Simulation summary

With HSE, we obtain for ordered AlGaS2.5Se0.5 [C2, no. 5] (biaxial ε∥ = -0.75%, (001) plane) a computed smallest direct gap of 2.318 eV, a hole mass (harmonic mean over directions) of 0.608 m_e, an energy relative to the unstrained cell of 1.489 meV/atom and a mean in-plane stress, positive in tension of -1.646 GPa.
With GGA-PBEsol, we obtain for Ag3In2 [P-3m1, no. 164] (remark: without LO-TO splitting) a highest zone-center phonon frequency of 170 cm⁻¹.
With HSE, we obtain for ordered SnCdS1.5Se0.5 [Pmm2, no. 25] (at the lattice parameters of Pb2Cd2S3Se) a computed smallest direct gap of 1.204 eV and a median energy of the optical transitions of 5.042 eV.
Calculations on ScInTe3 [Cmc21, no. 36] with r2SCAN+D3(BJ) yield a volume of 33.1 Å³ per atom.
With MS1, we obtain for La2Y3ScS9 [P3m1, no. 156] a computed band gap of 1.87 eV.
Calculations on Co6Ag [C2/m, no. 12] with GGA-PBEsol yield a formation energy of 0.19 eV per atom.
With GGA-PBEsol, we obtain for Y3CoGaS7 [P63] (no spin) an energy relative to the ferromagnetic start of 104.5 meV per Co atom.
With r²SCAN, we obtain for AsSeF [P63mc, no. 186] a hole mass (harmonic mean over directions) of 1.026 m_e.
With WC, we obtain for Ba2CoOsO6 [P4/mmm, no. 123] (ordering with P4/mmm symmetry, 67% of pairs unlike) a density of states within about 0.4 eV of the Fermi level of 0.625 states/eV per atom, a spin polarisation near the Fermi level of -9.41 % and a largest spin moment on one atom of 2.433 μB.
With MACE-MPA-0 (machine-learned potential), we obtain for CoAu2Pd [P4/mmm, no. 123] a lowest optical phonon at the zone centre (negative if imaginary) of 70.12 cm⁻¹.
With HSE, we obtain for Cd3Hg2Se3TeS [Cm] a computed band gap of 0.70 eV.
With rev-vdW-DF2, we obtain for NICl6 [P-421m, no. 113] a mean electron effective mass of 1.55 electron masses.
With SOGGA, we obtain for Ti4CoPt [P4/mmm] a net magnetic moment of 0.07 μB per atom.
With rev-vdW-DF2, we obtain for H2Ca2O3 [P-3m1, no. 164] (+0.8% strain applied along the [11-20] axis) (remark: doubtful) a hole mass (harmonic mean over directions) of 1.412 m_e.
Calculations on Sc3Zr2N4 [R-3m] with HSE yield a density of states within about 0.2 eV of the Fermi level of 0.241 states/eV per atom.
With HSE, we obtain for V5OsSi2 [P-4m2, no. 115] a computed band gap of 0.00 eV.